First-principles data

| crystal | case | theory | remark | log10 of the rate constant of the reaction from the adsorbed state in s⁻¹ (250 °C) |
|---|---|---|---|---|
| OH-terminated amorphous InGaZnO₄ (6.9 OH nm⁻²) | reaction [C6H6N]* + Hf(NMe2)4 → NMe2* + [C6H6N]Hf(NMe2)3 (Hf(NMe2)4 = tetrakis(dimethylamido)hafnium) at a full inhibitor layer of aniline (bound by aniline + OH* → C6H6N* + H2O; 4.3 per nm²), less one molecule per cell,, 1.16 nm² slab cell, gas phase at 10 Pa | transition-state theory on optB88-vdW//r²SCAN+rVV10 | not checked against measurements; may be too low, as electrons probably enter the slab's coarsely sampled conduction band; one patch of a glass that a learned potential made; the slab has a lower form; with estimated vibrations | -15.3 |